Simulation summary

At the DFT (PBE) level, Vac_Pt⁰ (site 2 of 3) in Sr₄Pt₃AuAs₄ in Pmm2 (simulation box of 24 atoms) (remark: doubtful) shows an electronic density of states near the Fermi level (within about 0.4 eV) of 0.407 states/eV per atom.
According to PET-MAD-S 1.6 (machine-learned potential), the (11-20) surface of B2AsSb in R3m (3.5 Å film) has a surface formation energy of 1.02 J/m².